Calculated properties

* a-InGaZnO (In:Ga:Zn = 1:1:2), Zn atom (bonded to 4 O; 2.59 Å from the defect) at an O vacancy holding two H (charge +2; as one H on metal and a hydroxyl; the missing O was bonded to 2 In and 2 Zn; nearest metals In at 2.0 Å, Zn at 2.5 Å, In at 2.8 Å, Zn at 3.1 Å and Zn at 3.5 Å): HSE06 on r2SCAN geometries (remark: such values missed their lab check; a learned potential made the glass) ⁶⁷Zn quadrupole coupling C_Q (eQV_zz/h) -19.7 MHz